{"formula": "Cu(111) with 1.1 H per nm² on its terrace", "case": "etch step *Cu + *H → CuH(g) (the Cu is an adatom, and takes H from the terrace), 0.88 nm² cell", "xc": "transition-state theory on r²SCAN+rVV10", "remark": "not checked against measurements; a higher saddle may lie on the way; the products lie above the transition state", "base-10 logarithm of the rate constant over the barrier, in s⁻¹, at 25 °C": 8.9, "base-10 logarithm of the rate constant over the barrier, in s⁻¹, at 250 °C": 10.4, "base-10 logarithm of the rate constant over the barrier, in s⁻¹, at 600 °C": 11.2}
{"formula": "Au(111) with 5.2 Cl/nm² on the terrace", "case": "etch step *AuCl2 + *Cl → AuCl3(g) (the Au is an adatom, and takes Cl from the terrace), lateral cell area of 1.16 nm²", "xc": "transition-state theory on rev-vdW-DF2//r²SCAN+rVV10", "remark": "not checked against measurements; the products lie above the transition state; the saddle may be that of another motion", "base-10 logarithm of the rate constant over the barrier, in s⁻¹, at 25 °C": -0.7, "base-10 logarithm of the rate constant over the barrier, in s⁻¹, at 250 °C": 4.9, "base-10 logarithm of the rate constant over the barrier, in s⁻¹, at 600 °C": 8.0}
{"formula": "alpha-cristobalite SiO2 (101) surface, single silanol coverage 4.9 /nm²", "case": "reaction Sn-O-H* + Hf(NMe2)4 → Sn-O-Hf(NMe2)3* + HNMe2 (next cycle's ligand exchange; following O-H* + SnCl4 → O-SnCl3* + HCl and then O-SnCl3* + H2O → O-SnCl2(OH)* + HCl and then O-SnCl2(OH)* + H2O → O-SnCl(OH)2* + HCl and then O-SnCl(OH)2* + H2O → O-Sn(OH)3* + HCl; the grafted Sn is bonded to one O and one OH of the surface), 1.63 nm² slab cell", "xc": "transition-state theory on r²SCAN+rVV10", "remark": "this method missed its lab check on barriers; a lower path may exist; other bonds change too; the products lie above the transition state", "log10 of the rate constant in s⁻¹ from the adsorbed state at 100 °C": 9.7, "log10 of the rate constant in s⁻¹ from the adsorbed state at 200 °C": 10.4, "log10 of the rate constant in s⁻¹ from the adsorbed state at 300 °C": 10.8, "log10 of the rate constant in s⁻¹ from the adsorbed state at 400 °C": 11.1}
{"formula": "otherwise unpassivated Si(001)-(2×1)", "case": "reaction AlCl2* → AlCl* + Cl* (decomposition of an adsorbed fragment; the group's Cl moves to a surface Si atom that is two bonds from its site, and its Al atom bonds to a surface Si atom that is three or more bonds from its site) at the two atoms of one dimer (Si-AlCl2 and Si-Cl), 2.36 nm² slab cell", "xc": "transition-state theory on RPBE//r²SCAN+rVV10", "remark": "r2SCAN+rVV10 missed its lab check on barriers; the saddle may be that of another motion; the surface rearranged as it relaxed", "log₁₀ of the first-order rate constant for crossing the barrier from an intermediate, in s⁻¹, at 400 °C": 10.7, "log₁₀ of the first-order rate constant for crossing the barrier from an intermediate, in s⁻¹, at 600 °C": 11.2, "log₁₀ of the first-order rate constant for crossing the barrier from an intermediate, in s⁻¹, at 800 °C": 11.5, "log₁₀ of the first-order rate constant for crossing the barrier from an intermediate, in s⁻¹, at 1000 °C": 11.7}
{"formula": "otherwise H-covered Si(001)-2×1", "case": "reaction NH3(g) → NH2* + H* (dissociative adsorption; NH2 goes to the Si atom and H to the Ge atom) at the two atoms of one dimer (bare Si and bare Ge), 2.36 nm² cell", "xc": "transition-state theory on RPBE//r²SCAN+rVV10", "remark": "r2SCAN+rVV10 missed its lab check on barriers", "log10 of the rate constant in s⁻¹ from the adsorbed state at 1000 °C": 9.5}
{"formula": "otherwise H-terminated Ge(001)-(2×1)", "case": "reaction Cl* + H* → HCl(g) (recombinative desorption) with one atom from each of two neighbouring top atoms that aren't dimerised (GeH-Cl and SnH-H), 2.56 nm² slab cell", "xc": "transition-state theory on HSE06-D3(BJ)//r²SCAN+rVV10 with a ωB97M-V cluster correction", "remark": "r2SCAN+rVV10 missed its lab check on barriers; a lower path may exist", "log k (base 10, s⁻¹), 300 °C": -3.6, "log k (base 10, s⁻¹), 400 °C": -1.1, "log k (base 10, s⁻¹), 500 °C": 0.7}
{"formula": "hydroxylated α-Al2O3(0001) surface (15.3 bridging OH nm⁻²)", "case": "reaction O-AlMe(OiPr)* + H2O → O-Al(OH)(OiPr)* + CH4 (co-reactant's ligand exchange; following O-H* + AlMe2(OiPr) → O-AlMe(OiPr)* + CH4; the grafted Al is bonded to one O and one OH of the surface), 1.37 nm² slab cell", "xc": "transition-state theory on rev-vdW-DF2//r²SCAN+rVV10", "remark": "r2SCAN+rVV10 missed its lab check on barriers", "log10 of the rate constant in s⁻¹ from the adsorbed state at 300 °C": 6.4, "log10 of the rate constant in s⁻¹ from the adsorbed state at 400 °C": 7.3}
{"formula": "NH2/NH-terminated β-Si3N4(0001) (6.0 NH2 nm⁻², 6.0 NH nm⁻²)", "case": "reaction Hf-N-H* + AlMe3 → Hf-N-AlMe2* + CH4 (next cycle's ligand exchange; following N-H* + HfCl4 → N-HfCl3* + HCl and then N-HfCl3* + NH3 → N-HfCl2(NH2)* + HCl and then N-HfCl2(NH2)* + NH3 → N-HfCl(NH2)2* + HCl and then N-HfCl(NH2)2* + NH3 → N-Hf(NH2)3* + HCl; the grafted Hf is bonded to one N and two NH2 of the surface), 1.50 nm² slab cell", "xc": "transition-state theory on ωB97M-V//r²SCAN+rVV10", "remark": "r2SCAN+rVV10 missed its lab check on barriers", "log10 of the rate constant in s⁻¹ from the adsorbed state at 100 °C": -5.2, "log10 of the rate constant in s⁻¹ from the adsorbed state at 200 °C": -1.5, "log10 of the rate constant in s⁻¹ from the adsorbed state at 300 °C": 1.0, "log10 of the rate constant in s⁻¹ from the adsorbed state at 400 °C": 2.7}
{"formula": "amorphous AlF3", "case": "ligand transfer F* + AlCl(CH3)2 → CH3* + AlFCl(CH3), which hands CH3 to a top Al atom (originally bonded to 5 F), 1.39 nm² cell", "xc": "transition-state theory on ωB97M-V//r²SCAN+rVV10", "remark": "r2SCAN+rVV10 missed its lab check on barriers; a higher saddle may lie on the way; one site of one small amorphous model; the barrier may be largely the molecule's release from another site; the products lie above the transition state", "log10 of the rate constant (s⁻¹) from the adsorbed state at 150 °C": -2.6, "log10 of the rate constant (s⁻¹) from the adsorbed state at 250 °C": 0.3, "log10 of the rate constant (s⁻¹) from the adsorbed state at 350 °C": 2.3}
{"formula": "2×1-reconstructed clean Ge(001)", "case": "reaction Sb (adatom) + Ge (top layer) → Sb (top layer) + Ge (adatom) (an adatom's exchange into the top layer), 2.56 nm² slab cell", "xc": "transition-state theory on HSE06-D3(BJ)//r²SCAN+rVV10", "remark": "not checked against measurements", "log k (base 10, s⁻¹), 300 °C": 6.6, "log k (base 10, s⁻¹), 400 °C": 7.5, "log k (base 10, s⁻¹), 500 °C": 8.2}
{"formula": "clean silicon (001) 2×1 surface under an equibiaxial in-plane strain of +3.0%", "case": "reaction Al (adatom) + Si (top layer) → Al (top layer) + Si (adatom) (an adatom's exchange into the top layer), 2.51 nm² slab cell", "xc": "transition-state theory on RPBE//r²SCAN+rVV10", "remark": "not checked against measurements; a bare dimer is flat rather than buckled in some state; its electronic state is in doubt; on this stretched face a flat dimer may be lower", "log k (base 10, s⁻¹), 400 °C": 6.2, "log k (base 10, s⁻¹), 600 °C": 7.7, "log k (base 10, s⁻¹), 800 °C": 8.7, "log k (base 10, s⁻¹), 1000 °C": 9.4}
{"formula": "hydroxylated m-HfO2(001), OH_br density = 7.6 nm⁻² (br = bridging)", "case": "reaction O-H* + Ti(OiPr)4 → O-Ti(OiPr)3* + iPrOH (first ligand exchange), 1.06 nm² slab cell", "xc": "transition-state theory on r²SCAN+rVV10", "remark": "this method missed its lab check on barriers; a lower path may exist; crowded by its periodic images", "log10 of the rate constant in s⁻¹ from the adsorbed state at 100 °C": 9.2, "log10 of the rate constant in s⁻¹ from the adsorbed state at 200 °C": 10.0, "log10 of the rate constant in s⁻¹ from the adsorbed state at 300 °C": 10.5, "log10 of the rate constant in s⁻¹ from the adsorbed state at 400 °C": 10.8}
{"formula": "AlN(10-10) with Al-NH2 and N-H surface groups, one on each top Al and N atom", "case": "reaction N-AlCl2* + NH3 → N-AlCl(NH2)* + HCl (co-reactant's ligand exchange; following N-H* + AlCl3 → N-AlCl2* + HCl; the grafted Al is bonded to one N and two NH2 of the surface), 0.93 nm² slab cell", "xc": "transition-state theory on r²SCAN+rVV10", "remark": "this method missed its lab check on barriers; a higher saddle may lie on the way; the products lie above the transition state", "log10 of the rate constant in s⁻¹ from the adsorbed state at 300 °C": 4.0, "log10 of the rate constant in s⁻¹ from the adsorbed state at 400 °C": 5.2}
{"formula": "wurtzite-type ZnO(10-10), clean surface", "case": "ligand transfer O* + NbF5 → O-NbF4* + F*, which hands F to a top Zn atom (originally bonded to 3 O), lateral cell area of 1.34 nm²", "xc": "transition-state theory on rev-vdW-DF2//r²SCAN+rVV10", "remark": "not checked against measurements; a higher saddle may lie on the way", "log10 of the rate constant (s⁻¹) from the adsorbed state at 150 °C": 6.9, "log10 of the rate constant (s⁻¹) from the adsorbed state at 250 °C": 8.1, "log10 of the rate constant (s⁻¹) from the adsorbed state at 350 °C": 8.9}
{"formula": "Ge(110)-H surface", "case": "reaction H* + H* → H2(g) (recombinative desorption) at two bonded surface atoms (Ge-H and Sn-H), 1.36 nm² slab cell", "xc": "transition-state theory on r²SCAN+rVV10", "remark": "this method missed its lab check on barriers; a higher saddle may lie on the way; the surface rearranged as it relaxed", "log k (base 10, s⁻¹), 300 °C": -2.8, "log k (base 10, s⁻¹), 400 °C": -0.4, "log k (base 10, s⁻¹), 500 °C": 1.5}